* α-cristobalite SiO2(101) with 4.9 single silanols per nm², reacted InMe2(OiPr) (turned into C5H14InO (with H from the slab, on O)), coverage 0.61 per nm²: r2SCAN on r2SCAN+rVV10 geometries (remark: other products may be lower) adsorbate-induced vacuum level shift relative to the adsorbate-free surface -0.76 eV
* amorphous Al$_2$O$_3$ with 7.2 F atoms/nm², intact adsorbed InMe3, surface coverage 0.90 nm⁻²: r2SCAN on r2SCAN+rVV10 geometries (remark: one small patch, and a learned potential made the glass; the surface is metastable, as it has a lower form; at best metastable, as a reacted form is lower; a bond of the surface opens) adsorbate-induced vacuum level shift relative to the adsorbate-free surface -1.48 eV
* hydroxylated monoclinic HfO2(-111), with 2.3 terminal OH and 2.3 bridging OH per nm², adsorbed product of the step O-Hf(MeCp)2(OMe)* + H2O → O-Hf(MeCp)2(OH)* + MeOH (earlier: Hf(MeCp)2Me(OMe) binds at O-H and loses Me as CH4), coverage 0.76 per nm²: r2SCAN on r2SCAN+rVV10 geometries (remark: the product may have lower forms) adsorbate-induced vacuum level shift relative to the adsorbate-free surface -0.82 eV
* H–Si(100)(2×1) with one Si–H bond per dimer atom, adsorbed product of the step Si-H* + Si(nPr)(OMe)3 → Si-Si(nPr)(OMe)2* + MeOH, surface coverage 0.85 nm⁻²: r2SCAN on r2SCAN+rVV10 geometries (remark: the product may have lower forms) adsorbate-induced vacuum level shift relative to the adsorbate-free surface -0.36 eV